DFT results

Crystal  Symmetry  Theory  Remark  Directional harmonic mean hole mass ⟨1/mh*⟩⁻¹ [m_0]
K2SbBr5  C2  r²SCAN  -  1.308
rubidium tantalate (RbTaO3)  Cmmm, orthorhombic  GGA-PBEsol  doubtful  2.172
Mg2CaS3  Immm, orthorhombic  MS-B86bl  -  0.582
Cs2SeS2  Cmc2_1, orthorhombic  r²SCAN+D3(BJ)-ATM  -  3.034